Task: estimate the LC-ωPBE result for an unsaturated bond on a Si atom bonded to three other Si atoms, close to the interface of HfO2 on Si(001) (0.7 Å into the Si from interface 2, the lower (001) face of Si against HfO2, total charge 0, reaction: Si• + H2S → Si-SH + H) (remark: one path at one site in one model; the released atom ends up bonded, not free; the reactants have a lower arrangement; not checked against measurements).
Answer: energy of the reaction-path starting point relative to the neutral dangling bond and H2S at infinite separation 0.41 eV